{"formula": "beta-Ga2O3", "sg": "C2/m, No. 12", "case": "substitutional molybdenum on the gallium site, tetrahedral Ga site, charge state +1, 2 unpaired electrons", "xc": "HSE06 (partly with r2SCAN force constants) + T-matrix", "remark": "not checked against measurements; the defect's scattering is probably a little low; a charged defect's resonance can depend on the cell's size; leaves out scattering by the defect's spin or reorientation", "lowest resonant phonon-scattering frequency (sharp or broad, from the scattering phase shifts) [THz]": 1.7}
{"formula": "alpha-quartz SiO2", "case": "iridium interstitial, charge 0, spin 1/2, about C1 symmetry, nucleus: O with 2 Si at 1.61 to 1.63 Å, 2.71 Å from the atom with the most spin", "xc": "PBEsol on HSE06 geometries", "isotropic ¹⁷O hyperfine coupling a [MHz]": -47.9, "axial ¹⁷O hyperfine coupling b (A∥ = a + 2b) [MHz]": -6.56, "quadrupole coupling eQVzz/h of ¹⁷O [MHz]": -4.94, "net spin on the atom (in its Voronoi cell) [electrons]": 0.059}
{"formula": "underdense amorphous InGaZnO4 of density 4.75 g/cm³", "case": "In atom (neighbours O at 2.09, 2.13, 2.18 and 2.24 Å; H at 1.79 Å; nearest metal Ga at 2.99 Å; 1.79 Å from the defect) at an O vacancy holding two H (charge 0; as two H on metals; the missing O was bonded to 2 In, 1 Ga and 1 Zn; nearest metals In at 2.0 Å, Ga at 2.3 Å, Zn at 2.6 Å, In at 2.6 Å and Zn at 3.5 Å)", "xc": "LAK on r2SCAN geometries", "remark": "such values missed their lab check, which had only other elements; a learned potential made the glass; includes a lasting rearrangement of the glass", "quadrupole coupling C_Q of ¹¹⁵In [MHz]": -93, "field-gradient asymmetry η": 0.86}
{"formula": "m-ZrO2", "case": "fluorine-gallium pair (F_i–Ga_Zr), charge state 0, at the O site coordinated by 3 Zr at 2.05–2.16 Å", "xc": "r²SCAN", "Bader charge of O (one atom 2.0 Å from the defect's centre, the lower in value of 2 sorts there) [e]": -1.35, "Bader charge of O (one atom 2.0 Å from the defect's centre, the higher in value of 2 sorts there) [e]": -0.67, "Bader charge of Zr (one atom 2.1 Å from the defect's centre) [e]": 2.68, "Bader charge of Zr (one atom 2.2 Å from the defect's centre) [e]": 2.69, "Bader charge of O (one atom 2.3 Å from the defect's centre) [e]": -1.29, "Bader charge of O (one atom 2.7 Å from the defect's centre) [e]": -1.28}
{"formula": "aqueous [Ce(C2H5NO2)2(OH)2(H2O)4]²⁺", "case": "dodecahedral, singlet, ligand bound by 2 carboxyl O, protonated at amine N ×2; ligand, in any protonation state: glycinate", "xc": "ωB97M-V/SMD//B3LYP-D4 with no outer waters", "HOMO energy [eV]": -10.803, "LUMO energy (may be a diffuse state) [eV]": -1.355, "continuum solvation energy [kJ/mol]": -900.3, "dipole moment (about the center of mass) [D]": 19.78}
{"formula": "NbI5 + SiH(CH3)3 → NbHI4 + SiI(CH3)3 (gas-phase ligand exchange)", "xc": "transition-state theory with Eckart tunneling on ωB97M-V//ωB97X-D3(BJ)", "remark": "not checked against measurements", "log10 of the reaction probability per collision (100 °C, high-pressure limit)": -10.4, "log10 of the reaction probability per collision (200 °C, high-pressure limit)": -9.5, "log10 of the reaction probability per collision (300 °C, high-pressure limit)": -9.0, "log10 of the reaction probability per collision (400 °C, high-pressure limit)": -8.6}
{"formula": "Ir(CH2CHCHCH2)Cp adsorbed on Ir(100)", "xc": "rev-vdW-DF2", "remark": "this method missed its lab check", "formation energy (against Ir(CH2CHCHCH2)Cp(g)) [eV]": -1.49, "formation energy (against Ir(s), CH4(g) and H2(g)) [eV]": 9.91}
{"formula": "monoclinic HfO2", "sg": "P21/c", "case": "Ti on Hf's site next to interstitial H, net spin 0 μB at charge +1 and 1 μB at charge 0, in a metastable form at charge +1", "xc": "DD-r2SCAN + one-dimensional multiphonon theory with HSE06 coupling", "remark": "other routes probably dominate; such values missed their lab check badly, and real capture can be far faster", "direct multiphonon capture cross-section at 300 K (electron capture at charge +1) [cm²]": 3.8e-20}
{"formula": "*SiH3N(CH3)2 decomposition to *N(CH3)2 + *SiH3 over the Si-terminated (111) facet of NiSi2 already covered by 8.7 Cl adatoms per nm²", "case": "slab cell with a surface area of 1.15 nm²", "xc": "r2SCAN+rVV10//rev-vdW-DF2", "remark": "the same calculation in rev-vdW-DF2 missed its lab check on clean surfaces' barriers; the surface itself rearranges; it binds differently on the clean surface; the clean surface's value is doubtful", "energy of the transition state less that on the clean surface, both relative to the gas [eV]": 3.68}
{"formula": "PH3 on the pristine TiO2-terminated (001) surface of tetragonal SrTiO3", "case": "molecular adsorbate, areal density 0.83 nm⁻²", "xc": "rev-vdW-DF2//r2SCAN+rVV10", "remark": "not checked against measurements; the real surface's reconstruction is left out", "adsorption energy (negative if bound) [eV]": -0.61}
{"formula": "the Al-terminated θ-CuAl2(110) / 3 atomic planes of N-terminated rock-salt TiN(111) / Al-terminated θ-CuAl2(110) junction", "case": "listed from the bottom up, matched at 7:19:7 surface cells, strained by up to 1.8%, each crystal's close-packed rows turned from the last one's by 10° then 10°", "xc": "LAK + Landauer transport", "remark": "the same calculation in r2SCAN missed its lab check on sharp joins of pure metals; an idealized interface; a layer is distorted or partly rebuilt; may not be converged; a lower structure may exist", "specific resistance [fΩ m²]": 16.6, "mean electron reflection probability [%]": 93.6, "Landauer conductance per area [×10¹⁵ S/m²]": 0.05653}
{"formula": "gas-phase dissociative ionization e⁻ + SiF3(iPr-amd) → SiF3⁺ + iPr-amd + 2 e⁻", "case": "iPr-amd: N,N'-diisopropylacetamidinato", "xc": "r2SCAN-D4//ωB97X-D3(BJ)", "remark": "not checked against measurements", "thermochemical threshold energy at 0 K [eV]": 13.72}
{"formula": "hydroxylated bixbyite In2O3(111) surface with a bridging OH density of 3.4 nm⁻²", "case": "reaction O-H* + WF6 → O-WF5* + HF (first ligand exchange), in-plane supercell area 1.78 nm²", "xc": "rev-vdW-DF2//r2SCAN+rVV10", "remark": "not checked against measurements; other bonds change too", "adsorption energy before reaction (negative if bound) [eV]": -1.58, "reaction energy (from the separated reactants to the separated products) [eV]": -0.76, "reaction energy (from the separated reactants to the adsorbed products, before desorption) [eV]": -1.67, "desorption energy of the gaseous product [eV]": 0.91}
{"formula": "aqueous cleavage of the Sn-O bond of Sn(CH3)(OH)2-OSn(OH)2CH3 (a cluster model of a tin-oxo resist) by water", "case": "3 extra explicit H2O, pure water, hydrolysis reaction", "xc": "PBE0-D3(BJ)/SMD//B3LYP-D4", "remark": "this method missed its lab check; includes the metal's uptake of water; the metal may hold too few waters; forms with a further bridge, which can be much lower, were left out", "Gibbs energy of the reactant complex relative to the separated reactants (25 °C) [kJ/mol]": -9.9, "Gibbs energy of the transition state relative to the separated reactants (Sn-O breaks, 25 °C) [kJ/mol]": 12.7, "Gibbs energy of the product complex relative to the separated reactants (25 °C) [kJ/mol]": -0.1}
{"formula": "aqueous cleavage of the Si-Si bond of SiH(OSiH3)2-SiH3 (a cluster model of silicon's native oxide) by OH⁻ with N(CH3)4⁺", "case": "associative route in 1 M pre-associated etchant with 3 extra explicit solvent waters", "xc": "ωB97M-V/C-PCM//B3LYP-D4", "remark": "this method missed its lab check; the change with temperature is unreliable", "log10 of the Eyring rate per bond in s⁻¹ (80 °C, 1 mol/L of preassociated etchant)": 6.9}
{"formula": "amorphous Ga-Zn oxide (Ga:Zn = 2:1)", "case": "Ga atom (bonded to 3 O and 1 H; to 4 O without the defect; 1.73 Å from the defect) at an O vacancy holding one H (charge -1; as H on metal; the missing O was bonded to 2 Ga and 1 Zn; nearest metals Ga at 1.8 Å, Ga at 1.9 Å, Ga at 3.1 Å, Ga at 3.1 Å and Zn at 3.3 Å)", "xc": "LAK on r2SCAN geometries", "remark": "such values missed their lab check; a learned potential made the glass; metals trap two of the electrons", "quadrupole coupling C_Q of ⁷¹Ga [MHz]": -23.0}
{"formula": "2H-WS2 (P63/mmc) with Sb on 6.25% of the S sites (2.3×10²¹ cm⁻³)", "case": "bulk layered crystal, periodic array of neutral dopants, at the undoped r2SCAN+rVV10 lattice, no spin-orbit coupling", "xc": "r2SCAN on r2SCAN+rVV10 geometries", "remark": "not checked against measurements; its carriers are neither clearly free nor bound", "energy of the conduction valley at 0.25 of the way from K to H relative to the band edge (undoped host) [eV]": 0.168}
{"formula": "bulk crystalline ScF3", "sg": "Pm-3m", "case": "etch reaction ScF3(s) + 2 CH3CN(g) → ScF3(CH3CN)2(g)", "xc": "HSE06-D3(BJ)//r2SCAN+rVV10", "remark": "only r2SCAN+rVV10 has a lab check's verdict", "overall reaction energy per atom removed [eV]": 1.81}
{"formula": "solid Ti(C12H23P)2Cl4 (C12H23P has SMILES C1CCC(PC2CCCCC2)CC1)", "case": "molecular crystal, space group P21/c, 2 formula units per primitive cell", "xc": "r2SCAN+rVV10//rev-vdW-DF2", "remark": "the same calculation in rev-vdW-DF2 missed its lab check on differences between like compounds; melting and decomposition are ignored", "log10 of the vapor pressure in Pa (25 °C)": -15.8, "log10 of the vapor pressure in Pa (275 °C)": 0.7, "log10 of the vapor pressure in Pa (325 °C)": 2.3, "log10 of the vapor pressure in Pa (375 °C)": 3.7, "sublimation temperature at a vapor pressure of 1 Torr [K]": 592}
{"formula": "hexagonal WC", "sg": "P-6m2, No. 187", "case": "antimony diffusing by the vacancy mechanism, replacing carbon, with a carbon-site vacancy as its partner", "xc": "r²SCAN", "remark": "this method missed its lab check", "activation energy of diffusion at a fixed vacancy concentration [eV]": 3.90}
{"formula": "In impurity at the Σ5 (310)[001] symmetric tilt grain boundary in face-centered cubic Rh", "case": "one segregated atom for every 0.91 nm² of boundary", "xc": "RPBE", "remark": "only its sign in r2SCAN was checked against measurements", "Rice-Wang change in the work of separation per solute atom (negative if embrittling) (solute at its most stable site on either fracture surface) [eV]": -0.92}
{"formula": "reaction vtms* → Si(CH3)2(CHCH2)* + CH3* on Al/Cu-terminated θ-CuAl2(101)", "case": "vtms: vinyltrimethylsilane, SiC5H12", "xc": "RPBE//rev-vdW-DF2", "energy of the transition state relative to the gas-phase reactant [eV]": 1.82}
{"formula": "Fe in bcc Mo at the Σ = 3 symmetric tilt boundary, GB plane (112), rotation axis [1-10]", "case": "one segregated atom for every 0.73 nm² of boundary", "xc": "PBEsol", "remark": "only its sign in r2SCAN was checked against measurements", "Rice-Wang change in the work of separation per solute atom (negative if embrittling) (solute at its most stable site on either fracture surface) [eV]": -0.32}
{"formula": "Ti solute at the Σ9(114)[1-10] STGB in bcc W", "case": "solute swapped for a W atom 2.1 Å from the plane of the boundary, one per 0.85 nm² of boundary area", "xc": "r²SCAN", "remark": "this method missed its lab check", "segregation energy from a substitutional site in bulk W (negative if bound) [eV]": 0.27}
{"formula": "reaction TiCp2* → Ti(cyclo[CCHCHCHCH])(Cp)* + H* on Si-terminated TiSi(210) (axes b < c < a)", "xc": "rev-vdW-DF2", "C-H distance in the transition state (breaking bond) [Å]": 1.61, "magnitude of the transition state's imaginary frequency (rigid slab) [cm-1]": 951, "net Bader charge on the adsorbate in the transition state [e]": -0.21, "zero-point correction to the forward barrier [eV]": -0.17}
{"formula": "the reaction O2* → 2 O* on Al/Cu-terminated η2-CuAl(001) (axes b < c < a)", "xc": "optB88-vdW//rev-vdW-DF2", "remark": "the same calculation in rev-vdW-DF2 missed its lab check; the saddle has no imaginary mode on a rigid slab; it probably has a faster way to split; the saddle is mainly another motion than the bond's breaking", "activation barrier from the adsorbed reactant [eV]": 0.03, "energy of the transition state relative to the gas-phase reactant [eV]": -3.64}
{"formula": "Si2N2O-on-silicon system with (001) substrate orientation", "case": "Si atom (bonded to 4 N at 1.69 to 1.89 Å; 2.8 Å from the defect's centre; 0.9 Å into the amorphous Si2N2O from the interface) at an N vacancy (charge +1; 3.2 Å into the amorphous Si2N2O from the interface) in a stack", "xc": "r2SCAN ΔSCF on HSE06 geometries", "remark": "atoms' shifts narrowly missed their lab check; one small model of the interface; the frozen core made Si's shifts 12% too large in test molecules; includes this model's interface dipole", "core-level Si 2p binding-energy shift (relative to the mean line inside the Si without the defect) [eV]": 3.24}
{"formula": "AlN", "case": "vacancy-silicon pair (v_Al–Si_Al), charge 0, spin 1, about C1 symmetry, nucleus: Al with 4 N at 1.86 to 1.92 Å, 5.03 Å from the atom with the most spin", "xc": "r2SCAN on HSE06 geometries", "remark": "the isotropic part lacks core polarization", "isotropic ²⁷Al hyperfine coupling a [MHz]": -14.8, "axial ²⁷Al hyperfine coupling b (A∥ = a + 2b) [MHz]": 0.51}
{"formula": "reaction 3 MoO2Br2(g) + 12 SiH3Cl(g) → MoSi2(s) + 2 MoOBr3(g) + 6 SiCl2(g) + 4 SiO(g) + 18 H2(g)", "xc": "CCSD(T) with measured sublimation enthalpies and rev-vdW-DF2's formation energy of the solid", "reaction enthalpy at 298 K [eV]": 11.08}
{"formula": "grain-boundary diffusion of Re along the (11-22)[1-100] symmetric tilt boundary of hcp Ru", "xc": "RPBE", "remark": "the same calculation in r2SCAN missed its lab check", "energy of the substitutional Re above the most stable state of Re there [eV]": 0.00, "energy of the pair of substitutional Re and a vacancy on Ru sites above the most stable state of Re there [eV]": 2.15}
{"formula": "interstitial H in amorphous In-Hf-O with an In/Hf atomic ratio of 5/1", "case": "mean over sites, EF = Ec, versus ½H2", "xc": "DD-PBE0", "remark": "a learned potential made the glass; not checked against measurements; some of its traps are shallow in r2SCAN, and may ionise in a larger cell", "formation energy (charge -1) [eV]": 0.36}
{"formula": "adsorbed Re monomer on fully F-capped Si(111) (one F per topmost Si)", "xc": "HSE06+D3(BJ)//r2SCAN+rVV10", "remark": "the same calculation in r2SCAN+rVV10 missed its lab check on metal adatoms; the adatom is metastable, as it's lower once it enters or rearranges the surface; D3's coefficients switch near this geometry; an idealized termination", "adsorption energy from the free atom (negative if bound) [eV]": -3.166}